{"compound": "Co2 Nb1 Ru4 Ta1", "space_group": "I4/mmm, tetragonal", "method": "SevenNet-0 (machine-learned potential)", "softest optical mode frequency at q = 0 (negative if unstable) [cm-1]": 27.40}
{"compound": "Cd3 S3 Te1 Zn1", "space_group": "P3m1, trigonal", "method": "r²SCAN", "softest optical mode frequency at q = 0 (negative if unstable) [cm-1]": 23.50}
{"compound": "calcium tungsten oxide (CaWO4)", "space_group": "I41/a, tetragonal", "system": "[110]–[001] shear strain: +2.25%", "method": "HSE06", "softest optical mode frequency at q = 0 (negative if unstable) [cm-1]": 84.33}
{"compound": "Ag2 Se4 W1", "space_group": "I-42m, tetragonal", "method": "rev-vdW-DF2", "softest optical mode frequency at q = 0 (negative if unstable) [cm-1]": 35.33}
{"compound": "Hg1 Mg1 Se5 Zn3", "space_group": "R3m, rhombohedral", "method": "MACE-MPA-0 (machine-learned potential)", "softest optical mode frequency at q = 0 (negative if unstable) [cm-1]": 23.52}
{"compound": "Cu1 P1 Pd1", "space_group": "P4/nmm, tetragonal", "method": "MACE-MPA-0 (machine-learned potential)", "softest optical mode frequency at q = 0 (negative if unstable) [cm-1]": 55.89}
{"compound": "Be1 Li1 P1", "space_group": "P63/mmc, hexagonal", "method": "PET-OMat-S (machine-learned potential)", "softest optical mode frequency at q = 0 (negative if unstable) [cm-1]": 109.3, "κ_l,avg (300 K) [W/m·K]": 5.219, "phonon thermal conductivity perpendicular to the c-axis at 300 K [W/m·K]": 7.056, "lattice thermal conductivity parallel to c (300 K) [W/m·K]": 1.547, "average κ_L at 300 K (isotopically pure) [W/m·K]": 5.253}
{"compound": "Cd2Ga2S5", "space_group": "P-3m1", "method": "PET-OMAD-S+D3(BJ) (machine-learned potential)", "softest optical mode frequency at q = 0 (negative if unstable) [cm-1]": 38.04}